{"formula": "sodium pentafluorotellurate(IV)", "sg": "Pnma", "xc": "diffusion Monte Carlo on cohesion (with LDA's fixed nodes)", "cohesive energy E_coh from diffusion quantum Monte Carlo [eV/atom]": 3.50}
{"formula": "zirconium nitride fluoride", "sg": "P21/c", "xc": "diffusion Monte Carlo on cohesion (with LDA's fixed nodes)", "cohesive energy E_coh from diffusion quantum Monte Carlo [eV/atom]": 6.703}
{"formula": "HCl", "sg": "Cmc21", "xc": "diffusion Monte Carlo on cohesion (with LDA's fixed nodes)", "cohesive energy E_coh from diffusion quantum Monte Carlo [eV/atom]": 2.43}
{"formula": "BaMgF4", "sg": "Cmc21", "xc": "diffusion Monte Carlo on cohesion (with LDA's fixed nodes)", "cohesive energy E_coh from diffusion quantum Monte Carlo [eV/atom]": 5.17}
{"formula": "CaB2C2", "sg": "I4/mcm", "xc": "diffusion Monte Carlo on cohesion (with LDA's fixed nodes)", "cohesive energy E_coh from diffusion quantum Monte Carlo [eV/atom]": 6.231}
{"formula": "zinc-blende gallium arsenide", "sg": "F-43m", "xc": "diffusion Monte Carlo on cohesion (with LDA's fixed nodes)", "cohesive energy E_coh from diffusion quantum Monte Carlo [eV/atom]": 3.35, "experiment": "cohesive energy 3.3 eV per atom (zincblende)"}
{"formula": "Sr4As2O", "sg": "I4/mmm", "xc": "diffusion Monte Carlo on cohesion (with LDA's fixed nodes)", "cohesive energy E_coh from diffusion quantum Monte Carlo [eV/atom]": 4.01}
{"formula": "Ca4AsCl5", "sg": "C2/m", "xc": "diffusion Monte Carlo on cohesion (with LDA's fixed nodes)", "cohesive energy E_coh from diffusion quantum Monte Carlo [eV/atom]": 4.15}
{"formula": "KSr4(BO3)3", "sg": "Ama2", "xc": "diffusion Monte Carlo on cohesion (with LDA's fixed nodes)", "cohesive energy E_coh from diffusion quantum Monte Carlo [eV/atom]": 5.98}
{"formula": "BaAl2Te2Se2", "sg": "Cccm", "xc": "diffusion Monte Carlo on cohesion (with LDA's fixed nodes)", "cohesive energy E_coh from diffusion quantum Monte Carlo [eV/atom]": 4.05}
{"formula": "zabuyelite (lithium carbonate)", "sg": "C2/c", "xc": "diffusion Monte Carlo on cohesion (with LDA's fixed nodes)", "cohesive energy E_coh from diffusion quantum Monte Carlo [eV/atom]": 5.23}
{"formula": "BaSeO4", "sg": "Pnma", "xc": "diffusion Monte Carlo on cohesion (with LDA's fixed nodes)", "cohesive energy E_coh from diffusion quantum Monte Carlo [eV/atom]": 4.46}
{"formula": "KMgP", "sg": "P4/nmm", "xc": "diffusion Monte Carlo on cohesion (with LDA's fixed nodes)", "cohesive energy E_coh from diffusion quantum Monte Carlo [eV/atom]": 2.75}
{"formula": "barium cyanamide", "sg": "R-3c", "xc": "diffusion Monte Carlo on cohesion (with LDA's fixed nodes)", "cohesive energy E_coh from diffusion quantum Monte Carlo [eV/atom]": 5.59}
{"formula": "MgBeSi2P4", "sg": "I-4", "xc": "diffusion Monte Carlo on cohesion (with LDA's fixed nodes)", "cohesive energy E_coh from diffusion quantum Monte Carlo [eV/atom]": 3.89}
{"formula": "γ-silver iodide", "xc": "diffusion Monte Carlo on cohesion (with LDA's fixed nodes)", "cohesive energy E_coh from diffusion quantum Monte Carlo [eV/atom]": 2.41, "experiment": "AgI (phase not stated): cohesive energy 2.348 eV per atom (experimental atomization energy per formula unit)"}
{"formula": "LiTeO2Br", "sg": "P21/m", "xc": "diffusion Monte Carlo on cohesion (with LDA's fixed nodes)", "cohesive energy E_coh from diffusion quantum Monte Carlo [eV/atom]": 3.43}
{"formula": "P3N3Br3F3", "sg": "Cmc21", "xc": "diffusion Monte Carlo on cohesion (with LDA's fixed nodes)", "cohesive energy E_coh from diffusion quantum Monte Carlo [eV/atom]": 3.72}
{"formula": "CaZrN2", "sg": "R-3m", "xc": "diffusion Monte Carlo on cohesion (with LDA's fixed nodes)", "cohesive energy E_coh from diffusion quantum Monte Carlo [eV/atom]": 6.16}
{"formula": "KGe2N3", "sg": "Cmc21", "xc": "diffusion Monte Carlo on cohesion (with LDA's fixed nodes)", "cohesive energy E_coh from diffusion quantum Monte Carlo [eV/atom]": 4.20}
{"formula": "B1 calcium sulfide", "xc": "diffusion Monte Carlo on cohesion (with LDA's fixed nodes)", "cohesive energy E_coh from diffusion quantum Monte Carlo [eV/atom]": 4.84, "experiment": "cohesive energy 222 kcal/mol (six-coordinate structure)"}
{"formula": "sodium tetrafluoroberyllate", "sg": "P21/c", "xc": "diffusion Monte Carlo on cohesion (with LDA's fixed nodes)", "cohesive energy E_coh from diffusion quantum Monte Carlo [eV/atom]": 4.579}
{"formula": "dipotassium imidodisulfate", "sg": "C2/c", "xc": "diffusion Monte Carlo on cohesion (with LDA's fixed nodes)", "cohesive energy E_coh from diffusion quantum Monte Carlo [eV/atom]": 4.12}
{"formula": "potassium pentafluoroantimonate(III)", "sg": "Cmcm", "xc": "diffusion Monte Carlo on cohesion (with LDA's fixed nodes)", "cohesive energy E_coh from diffusion quantum Monte Carlo [eV/atom]": 3.85}
{"formula": "AlSiTe", "sg": "R-3m", "xc": "diffusion Monte Carlo on cohesion (with LDA's fixed nodes)", "cohesive energy E_coh from diffusion quantum Monte Carlo [eV/atom]": 3.894}
{"formula": "ordered Ba0.5Sr0.5Al2O4", "sg": "P21", "xc": "diffusion Monte Carlo on cohesion (with LDA's fixed nodes)", "cohesive energy E_coh from diffusion quantum Monte Carlo [eV/atom]": 6.22}
{"formula": "Cs2Se", "sg": "Pnma", "xc": "diffusion Monte Carlo on cohesion (with LDA's fixed nodes)", "cohesive energy E_coh from diffusion quantum Monte Carlo [eV/atom]": 2.69, "experiment": "Cs2Se (phase not stated): cohesive energy 2.85 eV per atom (heats of formation)"}
{"formula": "SrCa2O3", "sg": "P-3m1", "xc": "diffusion Monte Carlo on cohesion (with LDA's fixed nodes)", "cohesive energy E_coh from diffusion quantum Monte Carlo [eV/atom]": 5.38}
{"formula": "Ca3MgTe4", "sg": "R-3m", "xc": "diffusion Monte Carlo on cohesion (with LDA's fixed nodes)", "cohesive energy E_coh from diffusion quantum Monte Carlo [eV/atom]": 3.851}
{"formula": "arsenolite (tetraarsenic hexoxide)", "xc": "diffusion Monte Carlo on cohesion (with LDA's fixed nodes)", "cohesive energy E_coh from diffusion quantum Monte Carlo [eV/atom]": 4.10, "experiment": "cohesive energy 4.1007 eV per atom (arsenolite, 0 K)"}
{"formula": "alpha-lithium oxide", "xc": "diffusion Monte Carlo on cohesion (with LDA's fixed nodes)", "cohesive energy E_coh from diffusion quantum Monte Carlo [eV/atom]": 4.01, "experiment": "cohesive energy 279.5 kcal/mol, or 4.04 eV per atom (atomization energy per formula unit)"}
{"formula": "Ba8SrB6N12", "sg": "Pm-3m", "xc": "diffusion Monte Carlo on cohesion (with LDA's fixed nodes)", "cohesive energy E_coh from diffusion quantum Monte Carlo [eV/atom]": 5.30}